{"formula": "NaRhUSe3", "sg": "Cmcm", "xc": "r2SCAN", "⟨V_Bader⟩(Na) [Å³]": 10.1, "⟨V_Bader⟩(Rh) [Å³]": 19.3, "⟨V_Bader⟩(U) [Å³]": 19.4, "⟨V_Bader⟩(Se) [Å³]": 30.8}
{"formula": "NaAgNpS3", "sg": "P21/m", "xc": "r2SCAN", "E_hull [meV atom⁻¹]": 20, "cohesive energy [eV/atom]": 4.22, "density [g/cc]": 5.38, "heat of formation with spin-orbit effects included [eV/atom]": -1.349}